Calculated properties

Compound	Symmetry	Theory	ΔE_RPA relative to the competing phase mixture [meV atom⁻¹]
Ge2IrO6	P-42_1m	the RPA on the rivals' mixture (on r2SCAN's orbitals)	36
CaVO3F	Pnma	the RPA on the rivals' mixture (on r2SCAN's orbitals)	2
Hg2ZnS3	Cmc2_1	the RPA on the rivals' mixture (on r2SCAN's orbitals)	33
Sr4S3	R-3m	the RPA on the rivals' mixture (on r2SCAN's orbitals)	52
ordered Zr0.5Ti0.5O2	C2/c	the RPA on the rivals' mixture (on r2SCAN's orbitals)	-13